Computed values

With DD-r2SCAN, we obtain for Ru replacing Si (RuSi) in zincblende Si₀.₅Ge₀.₅ (ordered alloy, ground-state structure in each charge state) (remark: the same atoms are lower as another defect; not checked against measurements) a (0/1−) charge transition level above the VBM of 1.06 eV, a pressure derivative of the (0/-1) level position above the valence-band maximum of 4 meV/GPa and a d(E_C − E_T)/dp, 0/-1 level of -21 meV/GPa. Calculations on Au on Si's site in beta-Si3N4 (P63/m) with G0W0@r2SCAN + r2SCAN relaxation energies (remark: spin-orbit coupling matters here, and is left out; less sure for a partly filled d or f shell; the host's gap may be too narrow; not converged with the cell's size; not checked against measurements) yield a (0/1−) charge transition level above the VBM of 1.72 eV and a (1−/2−) charge transition level above the VBM of 2.73 eV. With r2SCAN+rVV10+SOC, we obtain for an adatom of Pt on free-standing monolayer 2H-MoTe2 (remark: the same atoms are lower as another defect; such values missed their lab check) a (0/1−) charge transition level above the VBM of 1.32 eV, a (0/1−) charge transition level below the CBM of -0.29 eV and a Fermi-level position of the 0/-1 charge-state transition, with the vacuum level as zero of -3.62 eV. Calculations on Nb replacing In (NbIn) in zincblende InP (F4̄3m) with r2SCAN+rVV10 with HSE06 band edges (remark: less sure for a partly filled d or f shell) yield a (2+/1+) charge transition level above the VBM of 0.33 eV, a (2+/1+) charge transition level below the CBM of 1.09 eV, a (1+/0) charge transition level above the VBM of 0.66 eV and a (1+/0) charge transition level below the CBM of 0.76 eV.